ωB97X-D3(BJ) predicts that gaseous SnCl(OH)2 (name: chlorodihydroxotin) has a zero-point energy of 0.734 eV, a lowest harmonic vibrational frequency of 81 cm⁻¹ and a highest ν_harm of 3878 cm⁻¹.

ωB97X-D3(BJ) gives gaseous PH(OMe)⁻ (singlet, anion of: hydrido(methoxo)phosphorus) a zero-point energy of 1.331 eV, a lowest harmonic vibrational frequency of 188 cm⁻¹ and a highest ν_harm of 3019 cm⁻¹.